Crystal; Symmetry; Case; Theory; Remark; Average Fermi velocity [10⁵ m/s]
hexagonal close-packed Zr; -; (10-10) biaxial strain, ε∥ = +3%, ε⊥ = 0; PBE; doubtful; 2.812
In2SbBi; No. 99; at a pressure of 1.5 GPa; LDA; doubtful; 6.713
rock-salt AgF; Fm-3m; -; PBE+D4; -; 2.036
TaNbAsP; No. 44; -; LAK; doubtful; 3.446